[PBE0-D3(BJ)] gas-phase reaction InMeCl2 → InCl2 + Me: d(In-C) to the leaving ligand in the reactant = 2.126 angstrom, Σ(Wiberg-Mayer bond orders) to the leaving ligand = 0.88, relaxed force constant of the bond that breaks = 205 N/m, total Bader charge of the departing ligand in the reactant complex = -0.26 e, vertical bond dissociation energy, electronic energy only = 296 kJ mol⁻¹
[PBE0-D3(BJ)] gas-phase reaction InH2(iPr) → InH2 + iPr: d(In-C) to the leaving ligand in the reactant = 2.181 angstrom, Σ(Wiberg-Mayer bond orders) to the leaving ligand = 0.84, relaxed force constant of the bond that breaks = 174 N/m, total Bader charge of the departing ligand in the reactant complex = -0.36 e, vertical bond dissociation energy, electronic energy only = 263 kJ mol⁻¹
[PBE0-D3(BJ)] the gas-phase reaction InMe2(iPr) → InMe2 + iPr: d(In-C) to the leaving ligand in the reactant = 2.191 angstrom, Σ(Wiberg-Mayer bond orders) to the leaving ligand = 0.79, relaxed force constant of the bond that breaks = 169 N/m, total Bader charge of the departing ligand in the reactant complex = -0.39 e, vertical bond dissociation energy, electronic energy only = 259 kJ mol⁻¹
[PBE0-D3(BJ)] gas-phase reaction InMe2(OiPr) → InMe(OiPr) + Me: d(In-C) to the leaving ligand in the reactant = 2.145 angstrom, Σ(Wiberg-Mayer bond orders) to the leaving ligand = 0.85, relaxed force constant of the bond that breaks = 192 N/m, total Bader charge of the departing ligand in the reactant complex = -0.36 e, vertical bond dissociation energy, electronic energy only = 299 kJ mol⁻¹
[PBE0-D3(BJ)] gas-phase reaction In(vinyl)3 → In(vinyl)2 + vinyl: d(In-C) to the leaving ligand in the reactant = 2.140 angstrom, Σ(Wiberg-Mayer bond orders) to the leaving ligand = 0.85, relaxed force constant of the bond that breaks = 202 N/m, total Bader charge of the departing ligand in the reactant complex = -0.43 e, vertical bond dissociation energy, electronic energy only = 327 kJ mol⁻¹
[PBE0-D3(BJ)] gas-phase reaction InMe2(CH2tBu) → InMe2 + CH2tBu: d(In-C) to the leaving ligand in the reactant = 2.178 angstrom, Σ(Wiberg-Mayer bond orders) to the leaving ligand = 0.83, relaxed force constant of the bond that breaks = 175 N/m, total Bader charge of the departing ligand in the reactant complex = -0.39 e, vertical bond dissociation energy, electronic energy only = 290 kJ mol⁻¹